Calculated properties

When Ba₂TiSnO₆ (P4mm) (biaxially strained by -1% in the (001) plane) is calculated with GGA-PBE, the strain normal to the (001) plane is 0.951 %.
When AlNbRu₆ (P4/mmm) (biaxially strained by +3.6% in the (001) plane) is calculated with r²SCAN, the strain normal to the (001) plane is -5.363 %.
When Sr₂ZrSnO₆ (I4/m) (biaxially strained by -0.75% in the (001) plane) is calculated with r²SCAN, the strain normal to the (001) plane is 0.464 %.
We ran GGA-PBEsol on BaCaNb2O6 (P4/mmm) (-3% biaxial strain in the (001) plane) and found that its strain normal to the (001) plane is 1.903 %.
We ran GGA-PBEsol on CdZn₂O₃ (I4̄m2) (biaxially strained by +1.5% in the (001) plane) and found that its strain normal to the (001) plane is -2.359 %.
When LiMnAs (P4/nmm) (biaxially strained by +1% in the (001) plane) is calculated with GGA-PBEsol, the strain normal to the (001) plane is -0.670 %.
When TiTaRu2 (P4/mmm) (+0.5% biaxial strain in the (001) plane) is calculated with r²SCAN, the strain normal to the (001) plane is -0.762 %.
When NaLi2CuO2 (I4mm) (-3% biaxial strain in the (001) plane) is calculated with GGA-PBEsol, the strain normal to the (001) plane is 2.183 %.
When TiNbC₂ (P4/mmm) (biaxially strained by +3% in the (001) plane) is calculated with GGA-PBEsol, the strain normal to the (001) plane is -1.161 %.
When BeFeNi₂ (P4/mmm) (biaxially strained by +1.5% in the (001) plane) is calculated with GGA-PBE, the strain normal to the (001) plane is -1.665 %.
When NiCu₄Zn₅ (P4/mmm) (biaxially strained by +1.6% in the (001) plane) is calculated with GGA-PBE, the strain normal to the (001) plane is -2.815 %.
When Li2SrNb2O7 (I4/mmm) (-2% biaxial strain in the (001) plane) is calculated with GGA-PBE, the strain normal to the (001) plane is 2.726 %.
We ran GGA-PBE on Cs2Pb2Cl3Br3 (P-4m2) (+1% biaxial strain in the (001) plane) and found that its strain normal to the (001) plane is -0.314 %.
When Hf₂Rh₃Zn₃ (P4mm) (biaxially strained by +1.5% in the (001) plane) is calculated with GGA-PBE, the strain normal to the (001) plane is -2.101 %.
When Ta₃WMo₄N₄ (P4mm) (biaxially strained by -0.75% in the (001) plane) is calculated with GGA-PBEsol, the strain normal to the (001) plane is 0.630 %.
When SrFeO₂ (P4/mmm) (biaxially strained by +0.8% in the (001) plane) is calculated with GGA-PBEsol, the strain normal to the (001) plane is -0.636 %.